Simulation summary

## cyclo[C(CH2CH3)(O)CHCHCHCHCH] adsorbed on Ru(0001)
rev-vdW-DF2 results
remark: this method missed its lab check
formation energy relative to CH4(g), H2O(g) and H2(g): 5.63 eV